DFT results

Crystal, Case, Method, Remark, Relative energy vs. 0.25 rutile TiO2 + 0.75 rutile GeO2 [meV per formula unit]
rutile TiO2/GeO2 (001) superlattice, "1/3 cation-layer stacking, stress-free", GGA-PBEsol, not checked against measurements, 72.7